(2×2)-O/Ru(0001) with 1/4 ML of O at hcp sites, tetrakis(dimethylamido)hafnium adsorbed on a full inhibitor layer of aniline (bound by aniline → C6H6N* + ½ H2; 4.0 per nm²), less one molecule per cell,, 1.76 nm² cell by rev-vdW-DF2//r²SCAN+rVV10 (remark: not checked against measurements) -> adsorption energy of the intact molecule, negative when bound -0.91 eV